DFT results

Task: estimate the r2SCAN result for NaSrHgCdGeBi (P2_1/m, monoclinic).
Answer: total magnetic moment per atom 0.00 μB/atom

Q: What does OFR2 give for FePd2Se2 (Ibam, orthorhombic)?
A: The density ρ is 9.00 g/cm³ and the DOS(EF) is 0.22 per eV per atom.

Q: What does r2SCAN give for WCu3 (Pbcm)?
A: The atomic volume is 12.8 Å3/atom.

Task: estimate the r2SCAN result for ZnZrO3 (C2/m).
Answer: total magnetic moment per atom 0.00 μB/atom